Simulation summary

Formula	Space group	Theory	Computed band gap [eV]
Al₂BaSe₄	Cccm	r2SCAN+rVV10	3.48
Cu₂Se₂SiTe₂Zn	C2	HSE06 hybrid DFT	1.39
BiS₆Te₂	C2/m	vdW-DF-cx	0.00
NiO₆RhTe	P4₂nm	r2SCAN+U	0.17
HfO₄Zn₂	P4₁22	r2SCAN0	5.84
Al₄CaW₂	I4/mmm	r2SCAN meta-GGA	0.00
CuHgMn2O6	C2/m	r2SCANh	1.99
InS₃Sc	Fddd	DD-r2SCANH with spin-orbit coupling	2.64